1. 2H-aluminium nitride, magnesium-boron pair (Mg_Al–B_Al), charge 0, spin 1/2, about Cs symmetry, nucleus: Al with 4 N at 1.84 to 1.89 Å, 1.89 Å from the atom with the most spin, mean of 2 alike: r2SCAN on HSE06 geometries ²⁷Al nuclear quadrupole coupling constant (NQCC) 4.51 MHz, atomic spin population (Voronoi partitioning) -0.002 electrons